Calculated properties

| Formula | Symmetry | Functional | Result |
|---|---|---|---|
| LaPd₄Au | Cmmm, #65 | r2SCAN | occupation n_5d per La atom 1.8; E_F-referenced center of mass of the occupied La 5d partial DOS -2.87 eV; occupation n_4f per La atom 0.2; E_F-referenced center of mass of the occupied La 4f partial DOS -2.14 eV; occupation n_4d per Pd atom 9.3; E_F-referenced center of mass of the occupied Pd 4d partial DOS -2.54 eV |
| HfTi2Fe4As4 | Pm | r2SCAN | occupation n_5d per Hf atom 3.3; E_F-referenced center of mass of the occupied Hf 5d partial DOS -3.13 eV; occupation n_3d per Ti atom 3.0; E_F-referenced center of mass of the occupied Ti 3d partial DOS -2.29 eV; occupation n_3d per Fe atom 6.8; E_F-referenced center of mass of the occupied Fe 3d partial DOS -2.84 eV |
| V₅Ga₅Al₂ | C2/m, #12 | r2SCAN | occupation n_3p per Al atom 2.1; E_F-referenced center of mass of the occupied Al 3p partial DOS -4.45 eV |
| MgCoSnO₄ | Imma, #74 | r2SCAN+U | occupation n_3d per Co atom 7.2; mean energy of the filled cobalt 3d states measured from the valence band edge -2.44 eV; occupation n_5s per Sn atom 0.6; mean energy of the filled tin 5s states measured from the valence band edge -7.22 eV; occupation n_5p per Sn atom 0.9; mean energy of the filled tin 5p states measured from the valence band edge -4.91 eV |
| La₃MgZn₂ | P4/mmm, #123 | r2SCAN | occupation n_5d per La atom 2.7; E_F-referenced center of mass of the occupied La 5d partial DOS -1.36 eV; occupation n_4f per La atom 0.1; E_F-referenced center of mass of the occupied La 4f partial DOS -0.83 eV; occupation n_3d per Zn atom 9.9; E_F-referenced center of mass of the occupied Zn 3d partial DOS -7.13 eV |
| SnSbAs | Imm2, #44 | r2SCAN+rVV10 | occupation n_5s per Sn atom 1.6; E_F-referenced center of mass of the occupied Sn 5s partial DOS -7.00 eV; occupation n_5p per Sn atom 2.2; occupation n_5s per Sb atom 1.7; E_F-referenced center of mass of the occupied Sb 5s partial DOS -9.27 eV; occupation n_5p per Sb atom 3.1 |
| SrFe₂PN | Cmcm, #63 | r2SCAN | occupation n_3d per Fe atom 6.6; E_F-referenced center of mass of the occupied Fe 3d partial DOS -3.14 eV; occupation n_3p per P atom 4.2; E_F-referenced center of mass of the occupied P 3p partial DOS -4.15 eV; occupation n_2p per N atom 4.5; E_F-referenced center of mass of the occupied N 2p partial DOS -3.50 eV |
| Ni₃InAs | Pmmn, #59 | r2SCAN | occupation n_3d per Ni atom 8.9; E_F-referenced center of mass of the occupied Ni 3d partial DOS -2.00 eV; occupation n_5s per In atom 1.2; E_F-referenced center of mass of the occupied In 5s partial DOS -6.03 eV; occupation n_5p per In atom 2.2; E_F-referenced center of mass of the occupied In 5p partial DOS -3.63 eV |
| Ni₂FePdO₆ | R3, #146 | r2SCAN+U | occupation n_2p per O atom 5.0; E_F-referenced center of mass of the occupied O 2p partial DOS -3.47 eV |
| CoNi₂Rh | Ama2, #40 | r2SCAN | occupation n_3d per Co atom 7.7; E_F-referenced center of mass of the occupied Co 3d partial DOS -2.98 eV; occupation n_3d per Ni atom 8.8; E_F-referenced center of mass of the occupied Ni 3d partial DOS -2.40 eV; occupation n_4d per Rh atom 8.4; E_F-referenced center of mass of the occupied Rh 4d partial DOS -3.28 eV |
| Ir2VIn | P4/mmm | r2SCAN | occupation n_5d per Ir atom 8.0; E_F-referenced center of mass of the occupied Ir 5d partial DOS -3.24 eV; occupation n_3d per V atom 3.8; E_F-referenced center of mass of the occupied V 3d partial DOS -2.65 eV; occupation n_5s per In atom 1.0; E_F-referenced center of mass of the occupied In 5s partial DOS -7.19 eV |
| KEu₂Si₄O₁₀F | P2₁/c, #14 | r2SCAN | occupation n_3p per Si atom 0.8; mean energy of the filled silicon 3p states measured from the valence band edge -9.30 eV; occupation n_2p per O atom 4.7; mean energy of the filled oxygen 2p states measured from the valence band edge -7.40 eV; occupation n_2p per F atom 5.6; mean energy of the filled fluorine 2p states measured from the valence band edge -6.91 eV |
| ordered AgGa₀.₅Al₀.₅ | C2/c, #15 | r2SCAN | occupation n_3p per Al atom 2.3; E_F-referenced center of mass of the occupied Al 3p partial DOS -4.22 eV |
| NaCo(SO₄)₂ | C2/m, #12 | r2SCAN+U | occupation n_3d per Co atom 6.8; mean energy of the filled cobalt 3d states measured from the valence band edge -4.78 eV; occupation n_3p per S atom 1.2; mean energy of the filled sulfur 3p states measured from the valence band edge -6.20 eV; occupation n_2p per O atom 4.9; mean energy of the filled oxygen 2p states measured from the valence band edge -3.04 eV |
| ordered Zr₀.₅Ti₀.₅Pd₃ | P4/mmm, #123 | r2SCAN | occupation n_4d per Zr atom 2.8; E_F-referenced center of mass of the occupied Zr 4d partial DOS -3.86 eV; occupation n_3d per Ti atom 2.6; E_F-referenced center of mass of the occupied Ti 3d partial DOS -3.06 eV; occupation n_4d per Pd atom 9.3; E_F-referenced center of mass of the occupied Pd 4d partial DOS -3.89 eV |
| Pd₂TiTe₆ | C2/m, #12 | r2SCAN+rVV10 | occupation n_4d per Pd atom 9.1; E_F-referenced center of mass of the occupied Pd 4d partial DOS -4.16 eV; occupation n_3d per Ti atom 2.7; E_F-referenced center of mass of the occupied Ti 3d partial DOS -2.45 eV; occupation n_5s per Te atom 1.9; E_F-referenced center of mass of the occupied Te 5s partial DOS -11.55 eV |
| germanium monosulfide | P2₁2₁2₁, #19 | r2SCAN | occupation n_4s per Ge atom 1.8; mean energy of the filled germanium 4s states measured from the valence band edge -6.53 eV; occupation n_4p per Ge atom 1.9; occupation n_3p per S atom 4.5; mean energy of the filled sulfur 3p states measured from the valence band edge -3.27 eV |
| CsPtO₃ | P6₃/mmc, #194 | r2SCAN | occupation n_5p per Cs atom 6.0; mean energy of the filled cesium 5p states measured from the valence band edge -6.95 eV; occupation n_5d per Pt atom 7.4; mean energy of the filled platinum 5d states measured from the valence band edge -4.30 eV; occupation n_2p per O atom 4.8; mean energy of the filled oxygen 2p states measured from the valence band edge -3.00 eV |
| ScTiW₂C₃ | Cm, #8 | r2SCAN | occupation n_3d per Sc atom 1.9; E_F-referenced center of mass of the occupied Sc 3d partial DOS -3.22 eV; occupation n_3d per Ti atom 2.8; E_F-referenced center of mass of the occupied Ti 3d partial DOS -3.10 eV; occupation n_5d per W atom 4.8; E_F-referenced center of mass of the occupied W 5d partial DOS -3.72 eV |
| Na₂SmBiSe₄ | P2/m, #10 | r2SCAN+rVV10 | occupation n_5d per Sm atom 1.8; occupation n_6s per Bi atom 2.0; mean energy of the filled bismuth 6s states measured from the valence band edge -9.88 eV; occupation n_6p per Bi atom 2.2; occupation n_4p per Se atom 4.8; mean energy of the filled selenium 4p states measured from the valence band edge -1.73 eV |
| C₈H₁₀Br₃Cu₂NO₂ | P1̄, #2 | r2SCAN+rVV10 | occupation n_2p per C atom 2.5; mean energy of the filled carbon 2p states measured from the valence band edge -7.22 eV; occupation n_2p per O atom 4.3; mean energy of the filled oxygen 2p states measured from the valence band edge -6.03 eV; occupation n_4p per Br atom 5.6; mean energy of the filled bromine 4p states measured from the valence band edge -3.55 eV |
| YAuZn₄ | Cmcm, #63 | r2SCAN | occupation n_4d per Y atom 2.8; E_F-referenced center of mass of the occupied Y 4d partial DOS -2.09 eV; occupation n_5d per Au atom 9.7; E_F-referenced center of mass of the occupied Au 5d partial DOS -5.17 eV; occupation n_3d per Zn atom 10; E_F-referenced center of mass of the occupied Zn 3d partial DOS -7.40 eV |
| Pt₇InSn₂Bi₂ | I4/mmm, #139 | r2SCAN | occupation n_6p per Bi atom 3.0; E_F-referenced center of mass of the occupied Bi 6p partial DOS -3.51 eV |
| ZnGeF4 | C2/c | r2SCAN+rVV10 | occupation n_3d per Zn atom 9.9; mean energy of the filled zinc 3d states measured from the valence band edge -5.16 eV; occupation n_4s per Ge atom 1.7; mean energy of the filled germanium 4s states measured from the valence band edge -4.55 eV; occupation n_4p per Ge atom 0.9; mean energy of the filled germanium 4p states measured from the valence band edge -4.50 eV |
| NiMnTe6 | R-3 | r2SCAN | occupation n_5p per Te atom 4.2; E_F-referenced center of mass of the occupied Te 5p partial DOS -3.25 eV |
| Ca₂ScPd₂ | P4/mbm, #127 | r2SCAN | occupation n_3d per Sc atom 1.7; E_F-referenced center of mass of the occupied Sc 3d partial DOS -1.52 eV; occupation n_4d per Pd atom 9.5; E_F-referenced center of mass of the occupied Pd 4d partial DOS -3.16 eV |
| Pb(N₃)Cl | P2₁/m, #11 | r2SCAN | occupation n_6s per Pb atom 2.0; mean energy of the filled lead 6s states measured from the valence band edge -6.22 eV; occupation n_6p per Pb atom 1.0; mean energy of the filled lead 6p states measured from the valence band edge -3.66 eV; occupation n_2p per N atom 3.2; mean energy of the filled nitrogen 2p states measured from the valence band edge -4.53 eV |
| Rb2Pa2NpSe6 | C2/m | r2SCAN+rVV10 | occupation n_4p per Rb atom 6.0; mean energy of the filled rubidium 4p states measured from the valence band edge -12.50 eV; occupation n_6d per Pa atom 2.3; occupation n_5f per Pa atom 1.9; mean energy of the filled protactinium 5f states measured from the valence band edge -1.01 eV; occupation n_6d per Np atom 1.9 |
| Ba₅GaAl₅ | P6̄m2, #187 | r2SCAN | occupation n_5p per Ba atom 6.0; E_F-referenced center of mass of the occupied Ba 5p partial DOS -14.12 eV; occupation n_4s per Ga atom 1.7; E_F-referenced center of mass of the occupied Ga 4s partial DOS -5.22 eV; occupation n_4p per Ga atom 3.2; E_F-referenced center of mass of the occupied Ga 4p partial DOS -0.60 eV |
| CaYNi₄In₂ | Pmm2, #25 | r2SCAN | occupation n_4d per Y atom 2.2; E_F-referenced center of mass of the occupied Y 4d partial DOS -2.49 eV; occupation n_3d per Ni atom 8.9; E_F-referenced center of mass of the occupied Ni 3d partial DOS -1.73 eV; occupation n_5s per In atom 1.3; E_F-referenced center of mass of the occupied In 5s partial DOS -5.99 eV |
| Ag₃Mn₂Br₈ | C2/m, #12 | r2SCAN+U+rVV10 | occupation n_4d per Ag atom 9.8; E_F-referenced center of mass of the occupied Ag 4d partial DOS -2.67 eV; occupation n_3d per Mn atom 5.2; E_F-referenced center of mass of the occupied Mn 3d partial DOS -3.55 eV; occupation n_4p per Br atom 5.5; E_F-referenced center of mass of the occupied Br 4p partial DOS -2.46 eV |
| YV6Ge6 | Immm | r2SCAN | occupation n_4d per Y atom 2.4; E_F-referenced center of mass of the occupied Y 4d partial DOS -2.65 eV; occupation n_3d per V atom 4.0; E_F-referenced center of mass of the occupied V 3d partial DOS -1.57 eV; occupation n_4s per Ge atom 1.4; E_F-referenced center of mass of the occupied Ge 4s partial DOS -8.70 eV |